{"formula": "clean TiN(100) surface", "case": "one impact of a neutral 25 eV Ar atom, 0° incidence, targeted 0.1 Å from the highest atom, which is N, passing 0.10 Å from N level with the top and 0.10 Å from Ti 2.2 Å under the top, 0 K slab, z positive into the surface from the host's highest atom", "xc": "r2SCAN molecular dynamics", "remark": "one trajectory, not a mean", "kinetic energy of the projectile (at 1.2 fs) [eV]": 25.03, "kinetic energy of the projectile (at 7.1 fs) [eV]": 24.89, "kinetic energy of the projectile (at 13.1 fs) [eV]": 23.72, "kinetic energy of the projectile (at 19.4 fs) [eV]": 17.64, "kinetic energy of the projectile (at 23.9 fs) [eV]": 10.52, "kinetic energy of the projectile (at 28.5 fs) [eV]": 5.20}
{"formula": "clean MgO(100) surface", "case": "one impact of a neutral 15 eV Ar atom, incident along the normal, aimed at a point 0.1 Å from the highest Mg atom, on a line that passes 0.10 Å from Mg at the top and 0.09 Å from O 2.1 Å below the top, slab at 0 K, depths below the host's highest atom, negative above it", "xc": "r2SCAN molecular dynamics", "remark": "the total energy wasn't well conserved; one trajectory, not a mean", "kinetic energy of the projectile (at 97 fs) [eV]": 2.97, "kinetic energy of the projectile (at 115 fs) [eV]": 3.41, "kinetic energy of the projectile (at 130 fs) [eV]": 3.41, "kinetic energy of the projectile (at 145 fs) [eV]": 3.36}
{"formula": "Si(100)-(2×1), with one H on each dimer atom", "case": "one impact of a neutral 5 eV H atom, incident along the normal, aimed at a point 0.1 Å from the highest Si atom, on a line that passes 0.58 Å from H 1.4 Å above the top and 0.10 Å from Si at the top, slab at 0 K, depths below the host's highest atom, negative above it", "xc": "r2SCAN molecular dynamics", "remark": "the total energy wasn't well conserved; one trajectory, not a mean", "kinetic energy of the projectile (at 0.3 fs) [eV]": 5.01, "kinetic energy of the projectile (at 2.3 fs) [eV]": 5.02, "kinetic energy of the projectile (at 4.4 fs) [eV]": 5.04, "kinetic energy of the projectile (at 6.4 fs) [eV]": 4.98, "kinetic energy of the projectile (at 8.7 fs) [eV]": 3.56, "kinetic energy of the projectile (at 11.5 fs) [eV]": 1.29}
{"formula": "reconstructed adsorbate-free β-Si3N4(0001)", "case": "one impact of a neutral 5 eV Cl atom, incidence ⊥ surface, N 1.78 Å off the incident axis at depth 0.8 Å, Si 0.46 Å off it at depth 1.9 Å, slab T = 0 K, depth from the top host atom (+ below, − above)", "xc": "r2SCAN molecular dynamics", "remark": "the total energy wasn't well conserved; one trajectory, not a mean", "kinetic energy of the projectile (at 1.3 fs) [eV]": 5.36, "kinetic energy of the projectile (at 12.9 fs) [eV]": 5.62, "kinetic energy of the projectile (at 24.1 fs) [eV]": 5.77, "kinetic energy of the projectile (at 35.8 fs) [eV]": 4.30, "kinetic energy of the projectile (at 47.1 fs) [eV]": 0.86, "kinetic energy of the projectile (at 61.1 fs) [eV]": 1.07}
{"formula": "free monolayer of h-BN", "case": "one impact of a neutral 5 eV F atom, incident along the normal, on a line that passes 0.71 Å from B at the top and 0.73 Å from N at the top, slab at 0 K, depths below the host's highest atom, negative above it", "xc": "r2SCAN molecular dynamics", "remark": "one trajectory, not a mean", "kinetic energy of the projectile (at 1.2 fs) [eV]": 5.46, "kinetic energy of the projectile (at 9.6 fs) [eV]": 5.75, "kinetic energy of the projectile (at 17.8 fs) [eV]": 5.63, "kinetic energy of the projectile (at 27.7 fs) [eV]": 0.70, "kinetic energy of the projectile (at 33.8 fs) [eV]": 0.15, "kinetic energy of the projectile (at 74.4 fs) [eV]": 0.02}
{"formula": "a-SiO2 surface with 4.1 Si-CH3 moieties per nm²", "case": "one impact of a neutral 35 eV Ar atom, incident along the normal, on a line that passes 0.98 Å from H 1.2 Å above the top and 1.54 Å from H 1.4 Å above the top, slab at 0 K, at the moment of the greatest force on the projectile", "xc": "r2SCAN molecular dynamics", "remark": "the total energy wasn't well conserved; one trajectory, not a mean; a learned potential made the glass", "kinetic energy of the projectile [eV]": 12.90}
{"formula": "hydroxylated monoclinic HfO2(-111), with 2.3 terminal OH and 2.3 bridging OH per nm², after adding 3.1 HF per nm²", "case": "one impact of a neutral 25 eV Ar atom, at the instant of maximum force on the projectile, normal incidence onto a 0 K slab, aimed 0.1 Å from the highest Hf, flight line 0.69 Å from F (0.3 Å above the top) and 0.10 Å from Hf (1.6 Å below the top)", "xc": "r2SCAN molecular dynamics", "remark": "the total energy wasn't well conserved; one trajectory, not a mean", "kinetic energy of the projectile [eV]": 13.89}
{"formula": "bare W(100)", "case": "one impact of a neutral 25 eV He atom, incident along the normal, on a line that passes 1.45 Å from W at the top and 1.35 Å from W 1.5 Å below the top, slab at 0 K, depths below the host's highest atom, negative above it", "xc": "r2SCAN molecular dynamics", "remark": "the total energy wasn't well conserved; one trajectory, not a mean", "kinetic energy of the projectile (at 0.4 fs) [eV]": 24.96, "kinetic energy of the projectile (at 2.2 fs) [eV]": 24.86, "kinetic energy of the projectile (at 4.1 fs) [eV]": 24.60, "kinetic energy of the projectile (at 6 fs) [eV]": 24.00, "kinetic energy of the projectile (at 8 fs) [eV]": 22.13, "kinetic energy of the projectile (at 10 fs) [eV]": 19.82}
{"formula": "Cl/Si0.5Ge0.5(100)-(2×1) at a coverage of 1 Cl per dimer atom", "case": "one impact of a neutral 25 eV Xe atom, perpendicular incidence, target point 0.1 Å from the highest Si, line 0.64 Å from Cl lying 1.9 Å above the top and 0.10 Å from Si lying at the top, substrate at 0 K, depth zero at the host's highest atom and negative above it", "xc": "r2SCAN molecular dynamics", "remark": "one trajectory, not a mean", "kinetic energy of the projectile (at 63.2 fs) [eV]": 7.98, "kinetic energy of the projectile (at 82.7 fs) [eV]": 7.12, "kinetic energy of the projectile (at 210.9 fs) [eV]": 0.03, "kinetic energy of the projectile (at 336.9 fs) [eV]": 1.62, "kinetic energy of the projectile (at 456.9 fs) [eV]": 1.76, "kinetic energy of the projectile (at 612.9 fs) [eV]": 1.88}
{"formula": "WSe2 (monolayer)", "case": "one impact of a neutral 25 eV Xe atom, 0° incidence, targeted 0.1 Å from the highest W, straight-line path 1.84 Å from one top-layer Se atom and 1.87 Å from another, 0 K slab, z positive into the surface from the host's highest atom", "xc": "r2SCAN molecular dynamics", "remark": "one trajectory, not a mean", "kinetic energy of the projectile (at 1.3 fs) [eV]": 25.03, "kinetic energy of the projectile (at 11.6 fs) [eV]": 24.94, "kinetic energy of the projectile (at 22.3 fs) [eV]": 24.19, "kinetic energy of the projectile (at 33.5 fs) [eV]": 20.98, "kinetic energy of the projectile (at 46.2 fs) [eV]": 12.22, "kinetic energy of the projectile (at 52.7 fs) [eV]": 7.26}